Crystal & Space group & Case & Theory & Result \\
\hline
barium iridium arsenide (BaIr$_{2}$As$_{2}$) & C2/c & 193Ir Mössbauer effect & DFT (r2SCAN) & quadrupole splitting (Ir) 2.45 mm/s; field gradient Vzz (Ir) 14.0 ×10²¹ V/m²; field gradient's asymmetry (Ir) 0.94 \\
barium copper gold nitride (Ba$_{2}$CuAuN) & P4/mmm & 197Au Mössbauer effect & r2SCAN+rVV10 & quadrupole splitting (Au) -0.75 mm/s; field gradient Vzz (Au) -7.08 ×10²¹ V/m²; field gradient's asymmetry (Au) 0.00 \\
intermetallic Sc$_{3}$Au$_{2}$Al$_{4}$ & C2/m & 197Au Mössbauer effect & DFT (r2SCAN) & quadrupole splitting (Au) 2.98 mm/s; field gradient Vzz (Au) 27.8 ×10²¹ V/m²; field gradient's asymmetry (Au) 0.27 \\
calcium iron gold phosphide (CaFeAuP) & P4/nmm & 197Au Mössbauer effect & DFT (r2SCAN) & quadrupole splitting (Au) 4.78 mm/s; field gradient Vzz (Au) 45.0 ×10²¹ V/m²; field gradient's asymmetry (Au) 0.07 \\
intermetallic Y$_{5}$Sc$_{4}$Ir$_{4}$ & I4/m & 193Ir Mössbauer effect & DFT (r2SCAN) & quadrupole splitting (Ir) -3.66 mm/s; field gradient Vzz (Ir) -21.8 ×10²¹ V/m²; field gradient's asymmetry (Ir) 0.75 \\
intermetallic SrMgAu$_{2}$Zn & I$\bar{4}$m2 & 197Au Mössbauer effect & DFT (r2SCAN) & quadrupole splitting (Au) -1.86 mm/s; field gradient Vzz (Au) -16.5 ×10²¹ V/m²; field gradient's asymmetry (Au) 0.63 \\
intermetallic VWNiIr & Pmmm & 193Ir Mössbauer effect & DFT (r2SCAN) & quadrupole splitting (Ir) -1.92 mm/s; field gradient Vzz (Ir) -11.8 ×10²¹ V/m²; field gradient's asymmetry (Ir) 0.58 \\
AuSbSe & Pmn2$_{1}$ & 197Au Mössbauer effect & r2SCAN+rVV10 & quadrupole splitting (Au) 1.74 mm/s; field gradient Vzz (Au) 16.4 ×10²¹ V/m²; field gradient's asymmetry (Au) 0.07 \\
bismuth gold oxide (BiAuO$_{2}$) & R$\bar{3}$m & 197Au Mössbauer effect & DFT (r2SCAN) & quadrupole splitting (Au) -4.18 mm/s; field gradient Vzz (Au) -39.4 ×10²¹ V/m²; field gradient's asymmetry (Au) 0.00 \\
intermetallic Rh$_{2}$IrPt$_{6}$ & P$\bar{1}$ & 193Ir Mössbauer effect & DFT (r2SCAN) & quadrupole splitting (Ir) 0.13 mm/s; field gradient Vzz (Ir) 0.81 ×10²¹ V/m²; field gradient's asymmetry (Ir) 0.54 \\
Cr2Rh3Ir3 & P-6m2 & 193Ir Mössbauer spectrum & DFT (r2SCAN) & quadrupole splitting (Ir) -0.92 mm/s; field gradient Vzz (Ir) -5.98 ×10²¹ V/m²; field gradient's asymmetry (Ir) 0.01 \\
Li2IrO4 & C2/m & 193Ir Mössbauer spectrum & DFT (r2SCAN) & quadrupole splitting (Ir) -1.58 mm/s; field gradient Vzz (Ir) -9.54 ×10²¹ V/m²; field gradient's asymmetry (Ir) 0.68 \\